First-principles data

r2SCAN-D4//ωB97X-D3(BJ) run on reaction COS(g) + e⁻ → CO⁺(g) + S(g) + 2e⁻ (remark: not checked against measurements) finished: thermochemical threshold energy at 0 K = 17.48 eV
ωB97M-V//ωB97X-D3(BJ) run on dissociation of an isolated PtF₆ molecule into PtF₅ and F⁻ upon capture of a free electron (remark: not checked against measurements; far from the other functionals) finished: thermochemical threshold energy at 0 K = -1.43 eV
r2SCAN-D4//ωB97X-D3(BJ) run on the gas-phase dissociative ionization e⁻ + TiCl(NH3) → TiCl + NH3⁺ + 2 e⁻ (remark: not checked against measurements; a ground state's spin is unsure) finished: thermochemical threshold energy at 0 K = 11.06 eV
r2SCAN-D4//ωB97X-D3(BJ) run on gas-phase ion-pair formation e⁻ + CH2=CMeCOOMe → CH3C(CH2)CO2⁻ + CH3⁺ + e⁻, parent molecule: methyl methacrylate (remark: not checked against measurements) finished: thermochemical threshold energy at 0 K = 10.30 eV
PBE0-D3(BJ)//ωB97X-D3(BJ) run on BCl₂⁻ + Cl dissociation channel of electron attachment to an isolated BCl₃ molecule (remark: not checked against measurements) finished: thermochemical threshold energy at 0 K = 3.85 eV
ωB97M-V//ωB97X-D3(BJ) run on the gas-phase dissociative electron attachment e⁻ + PtO(OH) → Pt(OH)⁻ + O (remark: not checked against measurements) finished: thermochemical threshold energy at 0 K = 2.41 eV
ωB97M-V//ωB97X-D3(BJ) run on gas-phase dissociative ionization e⁻ + AcOMe → CH3OCO⁺ + CH3 + 2 e⁻, parent molecule: methyl acetate finished: thermochemical threshold energy at 0 K = 11.38 eV
ωB97M-V//ωB97X-D3(BJ) run on the gas-phase dissociative ionization e⁻ + GaH2(OMe) → GaH(OMe)⁺ + H + 2 e⁻ (remark: not checked against measurements) finished: thermochemical threshold energy at 0 K = 10.42 eV
PBE0-D3(BJ)//ωB97X-D3(BJ) run on the gas-phase dissociative electron attachment e⁻ + CoCl2(NMe3) → CoCl(NMe3)⁻ + Cl (remark: not checked against measurements) finished: thermochemical threshold energy at 0 K = 3.99 eV
r2SCAN-D4//ωB97X-D3(BJ) run on gas-phase ion-pair formation e⁻ + HfCp(OMe) → Hf(OMe)⁺ + Cp⁻ + e⁻ (remark: not checked against measurements) finished: thermochemical threshold energy at 0 K = 8.70 eV
PBE0-D3(BJ)//ωB97X-D3(BJ) run on the gas-phase ion-pair formation e⁻ + InH2(NMe3) → InH2⁻ + NMe3⁺ + e⁻ (remark: not checked against measurements) finished: thermochemical threshold energy at 0 K = 6.99 eV
ωB97M-V//ωB97X-D3(BJ) run on ion-pair production in the gas phase (e + ZnH(SH) → ZnH⁺ + SH⁻ + e) (remark: not checked against measurements) finished: thermochemical threshold energy at 0 K = 9.23 eV
ωB97M-V//ωB97X-D3(BJ) run on process MoOBr₄(g) + e⁻ → MoOBr₃(g) + Br⁺(g) + 2e⁻ (remark: not checked against measurements) finished: thermochemical threshold energy at 0 K = 12.75 eV
B2GP-PLYP-D3(BJ)//ωB97X-D3(BJ) run on gas-phase dissociative electron attachment e⁻ + Sn(dmamp)2 → Sn(dmamp) + dmamp⁻, dmamp: 1-dimethylamino-2-methyl-2-propoxo (remark: not checked against measurements) finished: thermochemical threshold energy at 0 K = 2.16 eV
PBE0-D3(BJ)//ωB97X-D3(BJ) run on gas-phase dissociative electron attachment e⁻ + Si(OtBu)3 → Si(OtBu)2 + OtBu⁻ (remark: not checked against measurements) finished: thermochemical threshold energy at 0 K = 1.31 eV
B2GP-PLYP-D3(BJ)//ωB97X-D3(BJ) run on gas-phase dissociative ionization e⁻ + GeMe2(NH2) → GeMe2⁺ + NH2 + 2 e⁻ (remark: not checked against measurements) finished: thermochemical threshold energy at 0 K = 10.35 eV
ωB97M-V//ωB97X-D3(BJ) run on gas-phase dissociative ionization e⁻ + PMe2Ph → PMePh + CH3⁺ + 2 e⁻ (remark: not checked against measurements) finished: thermochemical threshold energy at 0 K = 12.73 eV
r2SCAN-D4//ωB97X-D3(BJ) run on gas-phase dissociative ionization e⁻ + Al(NEtMe2) → Al⁺ + NEtMe2 + 2 e⁻ (remark: not checked against measurements) finished: thermochemical threshold energy at 0 K = 6.88 eV
B2GP-PLYP-D3(BJ)//ωB97X-D3(BJ) run on the gas-phase dissociative electron attachment e⁻ + MoSF → MoS + F⁻ (remark: not checked against measurements) finished: thermochemical threshold energy at 0 K = 2.38 eV
ωB97M-V//ωB97X-D3(BJ) run on the gas-phase dissociative electron attachment e⁻ + HfCp2H → HfCpH⁻ + Cp (remark: not checked against measurements) finished: thermochemical threshold energy at 0 K = 4.56 eV
PBE0-D3(BJ)//ωB97X-D3(BJ) run on gas-phase dissociative electron attachment e⁻ + InMe2(OH2) → InMe2⁻ + H2O (remark: not checked against measurements) finished: thermochemical threshold energy at 0 K = -0.89 eV
PBE0-D3(BJ)//ωB97X-D3(BJ) run on dissociative electron attachment to gas-phase La(OH)₂ producing La(OH)⁻ and OH (remark: not checked against measurements) finished: thermochemical threshold energy at 0 K = 4.63 eV
ωB97M-V//ωB97X-D3(BJ) run on the gas-phase dissociative ionization e⁻ + EtNH2 → NH2CH2CH2⁺ (rearranged) + H + 2 e⁻, parent molecule: ethylamine finished: thermochemical threshold energy at 0 K = 9.47 eV
ωB97M-V//ωB97X-D3(BJ) run on the gas-phase dissociative ionization e⁻ + CH3CHF2 → CH3CF2 + H⁺ + 2 e⁻, parent molecule: 1,1-difluoroethane finished: thermochemical threshold energy at 0 K = 17.72 eV
CCSD(T)//ωB97X-D3(BJ) run on the gas-phase dissociative electron attachment e⁻ + AlH(OH)2 → Al(OH)2⁻ + H (remark: not checked against measurements) finished: thermochemical threshold energy at 0 K = 2.21 eV
PBE0-D3(BJ)//ωB97X-D3(BJ) run on the gas-phase ion-pair formation e⁻ + GeF4 → GeF3⁺ + F⁻ + e⁻ (remark: not checked against measurements) finished: thermochemical threshold energy at 0 K = 12.01 eV
B2GP-PLYP-D3(BJ)//ωB97X-D3(BJ) run on gas-phase dissociative ionization e⁻ + CuCp → Cu⁺ + Cp + 2 e⁻ (remark: not checked against measurements) finished: thermochemical threshold energy at 0 K = 10.19 eV
CCSD(T)//ωB97X-D3(BJ) run on the gas-phase dissociative electron attachment e⁻ + TeHBr → TeBr⁻ + H (remark: not checked against measurements) finished: thermochemical threshold energy at 0 K = 0.20 eV
ωB97M-V//ωB97X-D3(BJ) run on gas-phase dissociative electron attachment e⁻ + BMe2(StBu) → BMe(StBu)⁻ + CH3 (remark: not checked against measurements) finished: thermochemical threshold energy at 0 K = 3.71 eV
B2GP-PLYP-D3(BJ)//ωB97X-D3(BJ) run on non-resonant production of the Co⁺/H⁻ ion pair by electron impact on gaseous CoH (remark: not checked against measurements; spin-contaminated; an electronic state is unsure) finished: thermochemical threshold energy at 0 K = 8.75 eV
CCSD(T)//ωB97X-D3(BJ) run on the gas-phase ion-pair formation e⁻ + CH3CHFCH3 → CH3CHF⁺ + CH3⁻ + e⁻, parent molecule: 2-fluoropropane (remark: not checked against measurements) finished: thermochemical threshold energy at 0 K = 11.73 eV
r2SCAN-D4//ωB97X-D3(BJ) run on gas-phase dissociative ionization e⁻ + FeCpH(CO) → FeCp(CO) + H⁺ + 2 e⁻ (remark: not checked against measurements) finished: thermochemical threshold energy at 0 K = 15.99 eV